Calculated properties

HSE06 hybrid DFT gives ordered Na0.5Li0.5ScTe2 [P3m1] a calculated smallest direct gap of 1.09 eV and a calculated band gap including spin-orbit coupling of 0.17 eV.